Compound & Symmetry & System & Functional & Result \\
\hline
bcc Mo & - & $\mathrm{Hf_{Mo}}$, 1 of 32 replaced & DFT-PBEsol & density of states within about 0.4 eV of the Fermi level 0.637 states/eV per atom \\
orthorhombic CsLi$_2$Cl$_3$ & Cmcm & - & DFT-PBEsol & volume 25.9 Å³/atom \\
Ge3SiO8 & C2 & - & HSE06@PBE & calculated band gap 5.77 eV \\
TaCu & R-3m & (10-10) surface, 4.0 Å film & DFT-PBEsol & density of states within about 0.2 eV of the Fermi level 0.899 states/eV per atom \\